Calculated properties

ordered In1.5Ga0.5NAs (Pmm2)
functional: LAK
computed band gap: 0.00 eV

CoCu2S3 (Pmmn)
functional: r²SCAN
computed band gap: 0.00 eV